F-terminated α-quartz SiO₂(0001) (9.7 F/nm²), etch step (*O)2SiF2 + COF2(g) → (*O)SiF3 + *OCOF (COF2 breaking the Si-O back bond), 1.44 nm² cell | r2SCAN+rVV10 (remark: one edge is a state of the slab's back) | E_HOMO − E_vac of the slab before reaction: -9.36 eV | energy of the lowest unoccupied state of the initial slab, referenced to vacuum: -2.79 eV